Within HSE06-D3(BJ)//r²SCAN+rVV10, an inhibitor layer of (dimethylamino)trimethylsilane (bound by SiMe3(NMe2) → SiC4H12N* + CH3*) on bare amorphous Al2O3 (1.11 nm² cell) (remark: r2SCAN+rVV10 missed its lab check on layers' densities and losses; one more molecule would fit; one patch of a glass that a learned potential made) is found to have a reaction energy per added molecule (from 0 to 0.9 per nm²) of -2.73 eV and a reaction energy per added molecule (from 0.9 to 1.8 per nm²) of -0.71 eV. Within RPBE//r²SCAN+rVV10, an inhibitor layer of benzoic acid (bound by PhCOOH → C7H5O2* + ½ H2) on bare Cu(111) (1.48 nm² cell) (remark: r2SCAN+rVV10 missed its lab check on layers' densities and losses) is found to have a reaction energy per added molecule (from 0 to 0.7 per nm²) of 0.12 eV, a reaction energy per added molecule (from 0.7 to 1.3 per nm²) of 0.44 eV, a reaction energy per added molecule (from 1.3 to 2 per nm²) of 0.33 eV, a reaction energy per added molecule (from 2 to 2.7 per nm²) of 0.27 eV, a reaction energy per added molecule (from 2.7 to 3.4 per nm²) of 0.58 eV and a reaction energy per added molecule (from 3.4 to 4 per nm²) of 0.55 eV. An inhibitor layer of pinacolborane (bound by HBpin + H* → BC6H12O2* + H2) on OH-terminated amorphous SiO2 (4.1 OH nm⁻²) (supercell area of 1.45 nm²) was studied in r²SCAN+rVV10 (remark: this method missed its lab check on layers' densities and losses; one patch of a glass that a learned potential made; sensitive to the site; the slab has a lower form; this layer may not form), where its reaction energy per added molecule (from 0 to 0.7 per nm²) equals -1.79 eV, its reaction energy per added molecule (from 0.7 to 1.4 per nm²) equals -1.19 eV, its reaction energy per added molecule (from 1.4 to 2.1 per nm²) equals -1.42 eV, its reaction energy per added molecule (from 2.1 to 2.8 per nm²) equals -0.97 eV and its reaction energy per added molecule (from 2.8 to 3.4 per nm²) equals -0.21 eV.